We ran PBEsol on C4Ti3W in No. 166 and found that its density ρ is 7.824 g cm⁻³, its mean distance to the closest neighbouring atom is 2.146 Å, its length of lattice vector a is 3.038 Å, its c is 29.91 Å and its ⟨dNN⟩ (W site, 6-fold coordination) is 2.155 Å. We ran r2SCAN on Ni3AuIn4 in Im-3m and found that its density ρ is 10.54 g cm⁻³, its mean distance to the closest neighbouring atom is 2.772 Å, its length of lattice vector a is 6.402 Å and its ⟨dNN⟩ (Au site, 8-fold coordination) is 2.772 Å. We ran PBEsol on FeRuSi8 in No. 65 and found that its density ρ is 4.313 g cm⁻³, its mean distance to the closest neighbouring atom is 2.312 Å, its length of lattice vector a is 5.330 Å, its length of lattice vector b is 10.35 Å, its c is 5.325 Å and its ⟨dNN⟩ (Ru site, 8-fold coordination) is 2.394 Å. When Ag3InLa2 in No. 8 is calculated with r2SCAN, the density ρ is 7.828 g cm⁻³, the mean distance to the closest neighbouring atom is 2.956 Å, the length of lattice vector a is 10.91 Å, the length of lattice vector b is 4.821 Å, the c is 7.506 Å and the β (conventional cell) is 129.7 °.